When tetragonal W3Hf2Ta [P4/mmm] (on the lattice of TaNb2W3) is calculated with r²SCAN (remark: without LO-TO splitting), the highest zone-center phonon is 190 cm-1.